Simulation summary

| Crystal | Space group | Case | Theory | Atomic volume [A^3/atom] |
|---|---|---|---|---|
| TaTi4C5 | I4/mmm | -0.8% biaxial strain in the (100) plane | GGA-PBE | 10.3 |
| ordered Ta₀.₂₅Nb₀.₇₅ | No. 223 | - | MACE-MPA-0 (machine-learned potential) | 18.7 |